DFT results

Formula; Space group; Case; Functional; Result
Sc4SbS3; P63/mmc; -; r2SCAN, from the Fermi surface; mean plasma frequency 3.43 eV
MgIn2GeN4; I-42m; temperature: 900; r2SCAN+rVV10; "lattice thermal conductivity in its best direction at 900 K by the Boltzmann equation in r2SCAN 17.24 W/(m K); mean lattice thermal conductivity with one isotope of each element at 900 K by the Boltzmann equation in r2SCAN 16.92 W/(m K); share of the heat-carrying phonons' scattering that is by four-phonon collisions at 900 K by the Boltzmann equation in r2SCAN 12.6 %; free path beyond which half of the heat is carried at 900 K by the Boltzmann equation in r2SCAN 66.3 nm; lattice thermal conductivity along a at 900 K by the Boltzmann equation in r2SCAN 17.24 W/(m K); lattice thermal conductivity along b at 900 K by the Boltzmann equation in r2SCAN 17.24 W/(m K)"
Cd5OSe4; I-4m2; -; r2SCAN; volume 26 Å³/atom
orthorhombic Si₅V₆; #72; -; r2SCAN; computed band gap 0.0 eV
Sc3Zr5N8; R-3m; -; r2SCAN; volume 12 Å³/atom
tetragonal double perovskite CdO₆Sr₂W; #87; -; HSE06; computed least direct gap 4.63 eV
AcTaO4; Cmc21; -; HSE06; "computed least direct gap 4.93 eV; computed band gap with spin-orbit coupling 4.74 eV; density 9.20 g/cm³; energy above competing phases -79 meV/atom"
cubic ordered In₀.₇₅Ga₀.₂₅Sb; #215; -; r2SCAN+rVV10; net moment 0.0 μB/atom